Simulation summary

gaseous GeMe3Br, name: bromotrimethylgermane / CCSD(T)//ωB97X-D3(BJ) (remark: not checked against measurements; the ion is at best metastable) / VDE of the anionic complex of weakly interacting fragments: 3.52 eV
a free-standing (100) film of 6 cation layers cut from polar orthorhombic (Pca21) Hf0.5Zr0.5O2, polar axis c, Hf and Zr in alternate planes, with 1 NH3 taken up on each face per 26 Å² cell / r²SCAN+rVV10 (remark: not checked against measurements) / ⟨d(M–OH)⟩ for μ_2-OH on the P+ face: 2.15 Å / average Bader charge of OH coordinated to 2 cations on the positively polarized surface: -0.70 e
aqueous conversion of [RuO3(OH)(H2O)]⁻ (trigonal bipyramidal, triplet) to [RuO2(OH)3]⁻ (trigonal bipyramidal, triplet), balanced by liquid water / r²SCAN-D4/SMD//B3LYP-D4 with no outer waters (remark: not checked against measurements) / standard Gibbs energy change at 25 °C: 4.1 kJ/mol
Ca/Ge co-doped zinc-blende GaN (8.33% Ca and 8.33% Ge, as fractions of cation sites), stress-free, one quasi-random Ga40Ca4Ge4N48 cell / HSE06 on r²SCAN+rVV10 geometries (remark: not checked against measurements) / valence band offset relative to the wurtzite phase (anion-aligned): 0.13 eV / ΔE_c relative to wurtzite (anion-aligned): -0.08 eV
gaseous Zr(NH2), name: amidozirconium / B2GP-PLYP-D3(BJ)//ωB97X-D3(BJ) (remark: not checked against measurements; a ground state's spin is unsure; spin-contaminated) / VIE: 6.02 eV / adiabatic ionization energy: 6.01 eV / EA (adiabatic): 0.40 eV
SnCl2(NSi2H6)⁻ + Cl dissociation channel of isolated SnCl3(NSi2H6)⁻ / ωB97M-V//ωB97X-D3(BJ) (remark: not checked against measurements) / D(0 K): 2.00 eV
a-Al2O3 with a surface OH coverage of 7.2 per nm², reaction CH3S* + H* → MeSH at a full inhibitor layer of methanethiol (bound by MeSH + OH* → CH3S* + H2O; 4.5 per nm²), 1.11 nm² cell / ωB97M-V//r²SCAN+rVV10 (remark: r2SCAN+rVV10 missed its lab check on layers' densities and losses; an unconfirmed saddle; one patch of a glass that a learned potential made; the slab has a lower form) / barrier height: 1.07 eV
amorphous form of In2O3, O atom (bonded to 4 In; 3.13 Å from the defect) at interstitial H (charge +1; as a hydroxyl; nearest metals In at 2.5 Å, In at 2.5 Å, In at 2.7 Å, In at 2.8 Å and In at 2.9 Å) / HSE06 on r²SCAN geometries (remark: such values missed their lab check; a learned potential made the glass; the sign means little, as η is near 1) / electric quadrupole coupling constant C_Q of the O-17 nucleus: 2.07 MHz
aqueous conversion of [Hf(C2H3O2)(OH)3(H2O)2] (distorted octahedral, singlet, ligand bound by 1 carboxyl O) to [Hf(C2H3O2)(OH)3(H2O)2] (pentagonal bipyramidal, singlet, ligand bound by 2 carboxyl O), ligand, in any protonation state: acetate / ωB97M-V/SMD//B3LYP-D4 with no outer waters (remark: not checked against measurements) / standard Gibbs energy change at 25 °C: 6.2 kJ/mol
a-InGaZnO4 model prepared by cooling at 270 K/ps, Ga atom (neighbours O at 1.82, 1.84, 1.85 and 1.87 Å; nearest metal In at 2.99 Å), defect-free, quenched sample 3 / r2SCAN (remark: not checked against measurements; a learned potential made the glass) / initial-state Ga 1s core-level shift (CLS) from the mean Ga binding energy in the defect-free film: -0.14 eV
NO adsorbed on bare W(110), coverage 0.88 per nm², reacted: split into N (on W) and O (on W), 1 N-O bond opened / vdW-DF2 (remark: the same calculation in r2SCAN+rVV10 missed its lab check; other products may be lower) / reactive adsorption energy from the gas (negative if exothermic): -6.74 eV
SiO2 on Si0.75Ge0.25(001) strained to Si, Si dangling bond (backed by two Si and one Ge, a centre of the Pb family) near the interface, 0.9 Å into the Si0.75Ge0.25 from interface 1, total charge 0, reaction: Si-H + HF → Si-F + H2 / r²SCAN+rVV10 (remark: one path at one site in one model; not checked against measurements) / E_TS − E_IS: 1.52 eV